Calculated properties

cubic Mg2Pb(110) surface (Fm-3m), 19.6 Å slab / DFT (PBE) / VBM depth below vacuum 3.7 eV
cubic Y3ScCu4 (Im-3m), neutral Sc vacancy, supercell of 32 atoms / r2SCAN meta-GGA / electronic DOS in a window of about ±0.4 eV centered on the Fermi energy 0.677 states/eV per atom
cubic ordered CdSe0.75S0.25 (Pm-3m), neutral Se vacancy, supercell of 32 atoms / r2SCAN meta-GGA / average outward movement of the atoms coordinating the defect site 0.066 Å / maximum displacement of a host atom from its unrelaxed position 0.093 Å
TaRhTe3S, 2D sheet / RPBE (remark: doubtful) / electronic DOS in a window of about ±0.4 eV centered on the Fermi energy 0.227 states/eV per atom
In4ScAlN6 (Cm) / DFT (PBE) / ΔEf -0.4 eV per atom
zinc-blende GaAs (F-43m) / HSE06@PBE / calculated VBM–CBM gap 1.1 eV [experiment: band gap 1.42 eV (sphalerite, 298 K)]
LiNiCdIn (F-43m), (110) surface, 9.0 Å film / PW91 / vacuum work function 3.9 eV
SnSi4C2Ge3 (Cm), (010) surface, 3.6 Å film / DFT (PBEsol) / VBM depth below vacuum 4.9 eV
trigonal In3Al3Sb2PAs3 (P31m) / SevenNet-0 (machine-learned potential) / average volume per atom 28 A^3/atom
tetragonal Ni4Co3Pt (P4/mmm), Cu-for-Ni substitution (next to 4 Co, 4 Ni and 4 Pt), 25% Cu doping / DFT (PBEsol) / unit-cell parameter a 2.530 Å / length of lattice vector c 14.05 Å / ⟨dNN⟩ (dopant site, 12-fold coordination) 2.571 Å / change in average atomic volume 1.120 %
monoclinic Mg4Zn2O5Cl (Cm), short dopant–dopant distance / DFT (PBE) (remark: doubtful: the cells may differ in a second way, such as a distortion that only some of them made, so their differences needn't come from the stated change) / shortest Cl–Cl distance 3.337 Å
monoclinic ordered In0.5Ga0.5Se (C2/m) / PBE+D3(BJ) / hole effective mass (harmonic mean over directions) 0.265 m0 / G_Hill 18.94 GPa / Young's modulus (Voigt–Reuss–Hill average) 46.77 GPa / Poisson's ratio (Voigt–Reuss–Hill average) 0.235